At the r²SCAN level, EuCr2B6 (No. 71) shows a quadrupole coupling size (Cr) of 17.6 MHz and a highest NQR line (Cr) of 9.36 MHz.
At the r²SCAN level, MnRh14Cu (P4/mmm) shows a quadrupole coupling size (Cu) of 5.76 MHz and a highest NQR line (Cu) of 2.88 MHz.
According to r2SCAN+U+rVV10, KMn2InBr6 (No. 15) has a quadrupole coupling size (Mn) of 31.9 MHz, a highest NQR line (Mn) of 8.95 MHz, a field gradient Vzz (In) of -1.43 ×10²¹ V/m², a field gradient's asymmetry (In) of 0.51, a quadrupole coupling size (In) of 26.6 MHz and a highest NQR line (In) of 4.35 MHz.
According to r2SCAN+rVV10, Cs2Gd2Bi2S (I4/mmm) has a quadrupole coupling size (Gd) of 497 MHz, a highest NQR line (Gd) of 286 MHz, a field gradient Vzz (Bi) of -6.75 ×10²¹ V/m², a field gradient's asymmetry (Bi) of 0.00, a quadrupole coupling size (Bi) of 68.9 MHz and a highest NQR line (Bi) of 11.5 MHz.